Compound & Space group & Functional & Remark & Average nearest-neighbor distance at the 3-coordinate Mn site [Å] \\
\hline
monoclinic Mn$_2$HfGeN$_4$ & Cm, No. 8 & r²SCAN & not the ground state & 2.089 \\